Calculated properties

compound  space group  case  theory  remark  result
CdMgSe3TeZn2  #8  +0.75% shear strain between [010] and [001]  DFT-PBEsol  -  lowest optical phonon frequency at Γ (imaginary shown as negative) 52.26 1/cm
LiBaBi  P4/nmm  -  DFT-PBEsol  -  lowest optical phonon frequency at Γ (imaginary shown as negative) 52.61 1/cm; mean κ_lat (T = 300 K) 2.588 W/m·K; phonon thermal conductivity perpendicular to the c-axis at 300 K 3.031 W/m·K; lattice thermal conductivity κL along c at 300 K 1.703 W/m·K; Tr(κL)/3 at 300 K with zero isotopic mass variance 2.615 W/m·K
F2K3N4Rb  #8  -  DFT-r2SCAN  -  shortest Rb–neighbor distance in the first coordination shell 2.780 Å; longest Rb–X distance (X = first-shell neighbor) 3.136 Å
BeHgSe3Zn  #44  -  TASK  -  calculated band-gap energy 1.9 eV
BaPdSi3  #107  -  DFT-HSE06  -  D(E) averaged from about 0.2 eV below to about 0.2 eV above EF 0.317 states/eV per atom
ordered Ta0.2Nb0.8N  #38  -  MACE-MPA-0 (machine-learned potential)  without LO-TO splitting  highest phonon wavenumber at q = 0 (without LO–TO splitting) 596 1/cm
SnSbTe3  P21/m  -  rVV10  -  V/N 34 A^3/atom
CaO3  Aea2  +0.5% biaxial strain in the (001) plane  SevenNet-0 (machine-learned potential)  -  energy relative to the unstrained structure 0.185 meV atom⁻¹; ⟨σ∥⟩ (tension positive) 0.457 GPa
ordered Mg0.5Cd0.5Se  #26  -  PET-OMAD-S+D3(BJ) (machine-learned potential)  -  V/N 26 A^3/atom
CdSrBiAsO6  R3  -  PET-MAD-S 1.6 (machine-learned potential)  -  K0 141 GPa
CuNiTi  #63  -  AM05  -  D(E) averaged from about 0.2 eV below to about 0.2 eV above EF 0.938 states/eV per atom
Ni2SbZn  #225  -  DFT (LDA)  -  V/N 13 A^3/atom
PrIrPt  Imma  -1% uniaxial strain along [100]  DFT-PBEsol  -  D(E) averaged from about 0.2 eV below to about 0.2 eV above EF 2.535 states/eV per atom; spin polarization near the Fermi level 71.89 %; largest atomic spin magnetic moment 1.994 μ_B; energy relative to the unstrained structure 1.340 meV atom⁻¹; longitudinal stress in uniaxial tension (+) or compression (−) -2.362 GPa
InSe2Y  #160  -  DFT-r2SCAN  -  electron effective mass 0.49 mₑ
ordered Mg1.75Zn0.25Ge  #215  -  DFT-r2SCAN  -  unit-cell edge length a 6.314 Å; calculated density 3.470 g/cm^3; average nearest-neighbour interatomic distance 2.723 Å
MoSi2  #123  -  DFT-HSE06  -  D(E) averaged from about 0.2 eV below to about 0.2 eV above EF 0.291 states/eV per atom; mean magnitude of the group velocity on the Fermi surface 4.113 10⁵ m/s
Cs2LuS4Sc  #164  -  HSE12  -  calculated min. direct gap 4.040 eV
Pb3Se4Sn2Te  #160  -  PET-MAD-S 1.6 (machine-learned potential)  -  ΔEf -0.5 eV/atom
CGa2  #194  -  PBEsol+D3(BJ)  -  ΔEf 0.5 eV/atom
Br6VZr  #162  at 4.5 GPa  HISS  -  largest atomic spin magnetic moment 2.564 μ_B
Ru3Si  #225  -  AM05  -  D(E) averaged from about 0.2 eV below to about 0.2 eV above EF 1.398 states/eV per atom; mean magnitude of the group velocity on the Fermi surface 2.370 10⁵ m/s; spin polarization near the Fermi level 8.42 %; largest atomic spin magnetic moment 0.911 μ_B
CuMoNi  #187  -  DFT-HSE06  -  ΔEf 0.2 eV/atom
HfRuNiAl  F-43m  -  mBEEF  -  D(E) averaged from about 0.2 eV below to about 0.2 eV above EF 0.624 states/eV per atom; mean magnitude of the group velocity on the Fermi surface 4.169 10⁵ m/s
Ca4ZnO5  I4  -  DFT (LDA)  -  calculated band-gap energy 3.2 eV